{"formula": "ordered Sn0.5Si0.5O2", "sg": "No. 186", "xc": "DFT-r2SCAN", "remark": "doubtful", "reciprocal of the direction-averaged inverse hole effective mass [m₀]": 2.832}